formula	theory	nearest-neighbour N_ads–Rh_surf distance [Å]
N_ad on Rh(211)	rev-vdW-DF2	1.88